Simulation summary

formula, space group, method, "electrons per atom (filled shells, Cs 5p)", "band centre from the Fermi level (filled shells, Cs 5p) [eV]", "electrons per atom (filled shells, Ta 5d)", "electrons per atom (filled shells, S 3p)", "band centre from the Fermi level (filled shells, S 3p) [eV]"
rhombohedral CsTa4S8, R-3m, r2SCAN+rVV10, 6.0, -9.43, 3.8, 4.5, -4.30